Simulation summary

Within r²SCAN molecular dynamics, the recoil ejection of HfF from the surface of rearranged form of amorphous HfO2 with F, then modified (O replaced by 2 F: 0.8 per nm²) (kick along the outward normal to the group HfF as a whole, which has 2 Hf-O and 5 Hf-F bonds to the surface and whose Hf lies 1.77 Å below the highest atom, 1.19 nm² cell at 0 K, one trajectory after a recoil of 16.41 eV) (remark: may be off, as the trajectory didn't conserve energy well; a learned potential made the glass) is found to have a HfF5 exit angle relative to the normal as it clears the surface of 10 degrees, a lateral kinetic energy of HfF5 as it clears the surface of 0.14 eV, a rovibrational kinetic energy of HfF5 as it clears the surface of 1.25 eV, an instantaneous kinetic energy of the substrate atoms as the HfF5 breaks clear of 1.40 eV and a largest displacement of any substrate atom when the HfF5 fragment breaks free of the surface of 1.03 Å.
The recoil ejection of Zn from the surface of rearranged form of fluorinated wurtzite ZnO(10-10), with F (kick along the outward normal to the Zn atom, which has 4 Zn-F and 1 Zn-O bonds to the surface and lies 1.34 Å below the highest atom, 1.34 nm² cell at 0 K, one trajectory after a recoil of 4.854 eV) was studied in r²SCAN molecular dynamics (remark: may be off, as the trajectory didn't conserve energy well), where its ZnF2 exit angle relative to the normal as it clears the surface equals 23 degrees, its lateral kinetic energy of ZnF2 as it clears the surface equals 0.05 eV, its rovibrational kinetic energy of ZnF2 as it clears the surface equals 0.43 eV, its instantaneous kinetic energy of the substrate atoms as the ZnF2 breaks clear equals 0.61 eV and its largest displacement of any substrate atom when the ZnF2 fragment breaks free of the surface equals 0.79 Å.
The recoil ejection of WH from the surface of H/W(110) at a coverage of 1.2 atoms/nm² (kick along the outward normal to the group WH as a whole with ligands that it shared with its neighbours, which has 10 W-W and 2 H-W bonds to the surface and whose W lies 1.10 Å below the highest atom, 0.85 nm² cell at 0 K, one trajectory after a recoil of 10.74 eV) was studied in r²SCAN molecular dynamics, where its angle between the flight direction and the surface normal as the W comes clear equals 19 degrees, its kinetic energy of W parallel to the surface at the moment of escape equals 0.03 eV, its E_k(slab) when the W gets clear of the surface equals 0.41 eV and its largest substrate-atom displacement u_max at the instant the emitted W gets clear equals 0.67 Å.